PbSb$_{2}$O$_{6}$ (lead metaantimonate) (No. 162), at T = 600 K / r²SCAN / phonon frequency at 50% of cumulative κ$_{lat}$ (grain size 100 nm) 121 cm-1 / phonon frequency at 90% of cumulative κ$_{lat}$ (grain size 100 nm) 331 cm-1
CuInGa$_{4}$Te$_{8}$ (No. 111), at T = 300 K / r²SCAN+rVV10 / phonon frequency at 50% of cumulative κ$_{lat}$ (grain size 100 nm) 39 cm-1 / phonon frequency at 90% of cumulative κ$_{lat}$ (grain size 100 nm) 71 cm-1
PtSe (P42/mmc), at 600 K / r²SCAN / phonon frequency at 50% of cumulative κ$_{lat}$ (grain size 100 nm) 60 cm-1 / phonon frequency at 90% of cumulative κ$_{lat}$ (grain size 100 nm) 123 cm-1
CuZnPtO$_{4}$ (No. 74), at T = 600 K / r²SCAN / phonon frequency at 50% of cumulative κ$_{lat}$ (grain size 100 nm) 80 cm-1 / phonon frequency at 90% of cumulative κ$_{lat}$ (grain size 100 nm) 230 cm-1
MnGeTeO$_{6}$ (No. 163), at T = 300 K / r²SCAN+U / phonon frequency at 50% of cumulative κ$_{lat}$ (grain size 100 nm) 101 cm-1 / phonon frequency at 90% of cumulative κ$_{lat}$ (grain size 100 nm) 273 cm-1
AgInGeSe$_{4}$ (No. 82), at T = 600 K / r²SCAN+rVV10 / phonon frequency at 50% of cumulative κ$_{lat}$ (grain size 100 nm) 29 cm-1 / phonon frequency at 90% of cumulative κ$_{lat}$ (grain size 100 nm) 58 cm-1
PbMgF$_{6}$ (No. 148), at T = 300 K / r²SCAN / phonon frequency at 50% of cumulative κ$_{lat}$ (grain size 100 nm) 56 cm-1 / phonon frequency at 90% of cumulative κ$_{lat}$ (grain size 100 nm) 167 cm-1
TiGeO$_{4}$ (No. 119), at T = 300 K / r²SCAN / phonon frequency at 50% of cumulative κ$_{lat}$ (grain size 100 nm) 141 cm-1 / phonon frequency at 90% of cumulative κ$_{lat}$ (grain size 100 nm) 338 cm-1
alpha-CsCl (Pm-3m), at 300 K / r²SCAN+rVV10 / phonon frequency at 50% of cumulative κ$_{lat}$ (grain size 100 nm) 43 cm-1 / phonon frequency at 90% of cumulative κ$_{lat}$ (grain size 100 nm) 82 cm-1
Sr$_{2}$AgBiO$_{6}$ (No. 14), at T = 300 K / r²SCAN / phonon frequency at 50% of cumulative κ$_{lat}$ (grain size 100 nm) 55 cm-1 / phonon frequency at 90% of cumulative κ$_{lat}$ (grain size 100 nm) 157 cm-1
MnSc$_{2}$O$_{4}$ (No. 227), at T = 300 K / r²SCAN+U / phonon frequency at 50% of cumulative κ$_{lat}$ (grain size 100 nm) 103 cm-1 / phonon frequency at 90% of cumulative κ$_{lat}$ (grain size 100 nm) 251 cm-1
Cu$_{2}$MgSiSe$_{4}$ (No. 121), at T = 300 K / r²SCAN / phonon frequency at 50% of cumulative κ$_{lat}$ (grain size 100 nm) 46 cm-1 / phonon frequency at 90% of cumulative κ$_{lat}$ (grain size 100 nm) 119 cm-1
In$_{2}$CrF$_{6}$ (No. 2), at T = 300 K / r²SCAN+U / phonon frequency at 50% of cumulative κ$_{lat}$ (grain size 100 nm) 54 cm-1 / phonon frequency at 90% of cumulative κ$_{lat}$ (grain size 100 nm) 255 cm-1
beta-GaS (P63/mmc), at 600 K / r²SCAN+rVV10 / phonon frequency at 50% of cumulative κ$_{lat}$ (grain size 100 nm) 83 cm-1 / phonon frequency at 90% of cumulative κ$_{lat}$ (grain size 100 nm) 139 cm-1
RhSbSe (No. 198), at T = 300 K / r²SCAN / phonon frequency at 50% of cumulative κ$_{lat}$ (grain size 100 nm) 83 cm-1 / phonon frequency at 90% of cumulative κ$_{lat}$ (grain size 100 nm) 179 cm-1
Cr2F5 (C2/c), at 300 K / r²SCAN+U / phonon frequency at 50% of cumulative κ$_{lat}$ (grain size 100 nm) 91 cm-1 / phonon frequency at 90% of cumulative κ$_{lat}$ (grain size 100 nm) 392 cm-1
double perovskite Y$_{2}$CoMnO$_{6}$, at T = 600 K / r²SCAN+U / phonon frequency at 50% of cumulative κ$_{lat}$ (grain size 100 nm) 85 cm-1 / phonon frequency at 90% of cumulative κ$_{lat}$ (grain size 100 nm) 280 cm-1
orthorhombic perovskite sodium antimonate, at T = 300 K / r²SCAN / phonon frequency at 50% of cumulative κ$_{lat}$ (grain size 100 nm) 107 cm-1 / phonon frequency at 90% of cumulative κ$_{lat}$ (grain size 100 nm) 298 cm-1
CrMoF$_{6}$ (No. 148), at T = 300 K / r²SCAN+U / phonon frequency at 50% of cumulative κ$_{lat}$ (grain size 100 nm) 81 cm-1 / phonon frequency at 90% of cumulative κ$_{lat}$ (grain size 100 nm) 225 cm-1
1T-platinum disulfide, at T = 600 K / r²SCAN+rVV10 / phonon frequency at 50% of cumulative κ$_{lat}$ (grain size 100 nm) 95 cm-1 / phonon frequency at 90% of cumulative κ$_{lat}$ (grain size 100 nm) 154 cm-1
BeSnN$_{2}$ (No. 122), at T = 300 K / r²SCAN / phonon frequency at 50% of cumulative κ$_{lat}$ (grain size 100 nm) 107 cm-1 / phonon frequency at 90% of cumulative κ$_{lat}$ (grain size 100 nm) 364 cm-1
Zn2OS (I-42d), at 300 K / r²SCAN / phonon frequency at 50% of cumulative κ$_{lat}$ (grain size 100 nm) 71 cm-1 / phonon frequency at 90% of cumulative κ$_{lat}$ (grain size 100 nm) 150 cm-1
RbNa5Be8O11 (P-1), at 300 K / r²SCAN / phonon frequency at 50% of cumulative κ$_{lat}$ (grain size 100 nm) 242 cm-1 / phonon frequency at 90% of cumulative κ$_{lat}$ (grain size 100 nm) 606 cm-1
La$_{4}$O$_{4}$S$_{3}$ (No. 38), at T = 600 K / r²SCAN / phonon frequency at 50% of cumulative κ$_{lat}$ (grain size 100 nm) 67 cm-1 / phonon frequency at 90% of cumulative κ$_{lat}$ (grain size 100 nm) 324 cm-1